Computed values

When Pd2GeO6 [C2/m] is calculated with r2SCAN+D3(BJ), the formation energy is -0.86 eV/atom.
When a (010)-oriented surface of monoclinic ordered Sn0.5Ge0.25Si0.25 [P21/m] (6.4 Å film with H-terminated surfaces) is calculated with vdW-DF2, the electron affinity is 3.99 eV.
When tetragonal ordered Pd5Zn0.75Cd0.25 [I4/mmm] is calculated with MACE-MPA-0 (machine-learned potential), the formation energy is -0.19 eV/atom.
When tetragonal IrNi2Ge2Si [P4mm] is calculated with vdW-DF-cx, the calculated band gap is 0.00 eV.